Simulation summary

## GdMn2 in Cmcm
DFT (r2SCAN) results
largest atomic moment: 7.54 μB
magnetisation: 0.89 T
size of the spin polarisation at Fermi level: 28 %
lead of parallel spins over the best other order: -287 meV per magnetic atom
expt.: GdMn2 (Fd-3m): saturation magnetisation = 0.27 T (0 K)